Computed values

Crystal  Space group  System  Method  Remark  Result
monoclinic HfO<sub>2</sub>  P2<sub>1</sub>/c, #14  Mg replacing Hf neighboring Mg replacing Hf (Mg<sub>Hf</sub>–Mg<sub>Hf</sub>)  PBE0  the host may rearrange around Mg_Hf–Mg_Hf(-1)  (-1/-2) CTL above the VBM 1.92 eV
Ca4Nb2O9  P21/c  Ca vacancy, site 4e at 0.41 0.05 0.16  HSE06  further charges may be stable; By its imaginary polar vibration the perfect crystal would distort at 0 K, and these numbers are for the undistorted form  (+4/+2) CTL above the VBM 0.67 eV; (+4/+2) CTL below the CBM 3.93 eV; (+2/-2) CTL above the VBM 1.55 eV; (+2/-2) CTL below the CBM 3.05 eV